Q: What does r2SCAN give for Pd₆ZnAl (P4/mmm)?
A: The modulus of rigidity is 42.1 GPa, the elastic modulus is 117 GPa, the Poisson coefficient is 0.39, the theoretical density is 10.5 g/cm³, the hydrostatic bulk modulus is 176 GPa and the elastic anisotropy index Aᵁ is 2.6.

Task: estimate the r2SCAN result for CaY₂ScS₄ (P2/m).
Answer: modulus of rigidity 55.0 GPa, elastic modulus 137 GPa, Poisson coefficient 0.24, theoretical density 3.95 g/cm³, hydrostatic bulk modulus 89.3 GPa and elastic anisotropy index Aᵁ 1.0